Computed values

C5H6N4O3 (space group P2_1/c, #14) by HSE => calculated least direct gap 3.04 eV, calculated band gap with spin-orbit coupling 3.03 eV
Ag2GaSbS4 (space group Pmn21) by r²SCAN => electron mass (along c) 0.34 m_e, electron mass (along a) 0.50 m_e, electron mass (along b) 0.80 m_e
S7SrV4 (space group P2_1/c, #14) by r²SCAN => mean Bader basin volume (Sr) 20.3 Å³, mean Bader basin volume (V) 9.5 Å³, mean Bader basin volume (S) 24.2 Å³
ScMoF6 (space group Fm-3m) by r2SCAN+U => gap slope with pressure -12.1 meV/GPa, calculated gap slope with log volume 1.21 eV, calculated least direct gap slope with log volume 0.92 eV, log moment slope with log volume 0.06, hydrostatic bulk modulus 101 GPa
ErCr4Al8 (space group I4/mmm) by r²SCAN => field gradient Vzz (Cr) -3.25 ×10²¹ V/m², field gradient's asymmetry (Cr) 0.17, quadrupole coupling size (Cr) 11.8 MHz, highest NQR line (Cr) 5.92 MHz
Ga5Rh6Ta (space group Cmmm, #65) by r²SCAN => absorption of a small sphere in water (400 to 700 nm) 11 μm²/μm³, absorption of a small sphere in water (700 to 1350 nm) 5.2 μm²/μm³
CsCrTe2 (space group R3m) by r2SCAN+rVV10 => sizes of spin moments (with spin-orbit coupling, Cr) 3.26 μB, sizes of spin moments (with spin-orbit coupling, Te) 0.15 μB
LaY3Se4 (space group Pm-3m) by HSE => calculated band gap 0.00 eV
AsBiHg (space group P3m1, #156) by r2SCAN+rVV10 => nearest neighbours (Bi–As) 2.83 Å, nearest neighbours (Hg–As) 3.01 Å
As6Ca3Hf2Zr (space group C2/m, #12) by r²SCAN => volume 22.9 Å³/atom
C2Hf4Sb (space group Cmcm, #63), 121Sb Mössbauer effect by r²SCAN => isomer shift against InSb (Sb) 2.14 mm/s, quadrupole coupling (Sb) 5.11 mm/s, field gradient Vzz (Sb) -11.7 ×10²¹ V/m², field gradient's asymmetry (Sb) 0.47
Ca3EuPt2Si6 (space group P6/mmm, #191) by r²SCAN => electrons per atom (filled shells, Si 3p) 3.1, band centre from the Fermi level (filled shells, Si 3p) -3.09 eV
Cs2CeS2Br2 (space group I4/mmm) by r2SCAN+rVV10 => mean Bader basin volume (Cs) 38.4 Å³, mean Bader basin volume (Ce) 18.6 Å³, mean Bader basin volume (S) 31.9 Å³, mean Bader basin volume (Br) 43.8 Å³
Ga2NbZr2 (space group P4/mbm, #127) by r²SCAN => magnetic moment 0.00 μB/atom
Ag3AlSr3 (space group C2/m, #12) by r²SCAN => formation energy -0.27 eV/atom
Ba3Pd4Au4 (space group I-43m) by r²SCAN => reflectance (450 nm) 50 %, reflectance (550 nm) 53 %, reflectance (633 nm) 56 %, reflectance (650 nm) 57 %